Task: estimate the LDA result for Al2PAs in P-4m2, #115 (+4.5% equibiaxial strain in (001)).
Answer: average volume per atom 22.0 Å³ per atom

Task: estimate the PET-OMAD-S (machine-learned potential) result for Pb2SnSTe2 in P-3m1, #164.
Answer: ΔEf -0.39 eV/atom